Simulation summary

Zn5Cd3O8 (Pm) by r2SCAN → electron effective mass m* 0.10 m_0
Au3Na2RbSb2 (R-3m) by SOGGA11 → electron effective mass m* 0.19 m_0